First-principles data

## bare cubic TaN(100), distorted versus amorphous SiO2 with 4.1 OH per nm², initial uptake of Mo(C6H6)2 with no inhibitor, under 10 Pa of precursor
transition-state theory on optB88-vdW//r2SCAN+rVV10 (no better than guessing on published processes) results
remark: r2SCAN+rVV10 missed its lab check on sticking probabilities; first steps on ideal surfaces, not a film's selectivity; one patch of a glass that a learned potential made; the limits are for a further step that takes 1 s or no time; the slab has a lower form; this approach missed its lab check on selectivity; uptake on SiO2 may be too low; uptake on TaN(100) is rough
lower limit of log10 of the uptake rate on TaN(100) over that on SiO2 (150 °C): 0.0
lower limit of log10 of the uptake rate on TaN(100) over that on SiO2 (250 °C): 0.5
lower limit of log10 of the uptake rate on TaN(100) over that on SiO2 (350 °C): 1.0
upper limit of log10 of the uptake rate on TaN(100) over that on SiO2 (150 °C): 3.4
upper limit of log10 of the uptake rate on TaN(100) over that on SiO2 (250 °C): 6.2
upper limit of log10 of the uptake rate on TaN(100) over that on SiO2 (350 °C): 8.1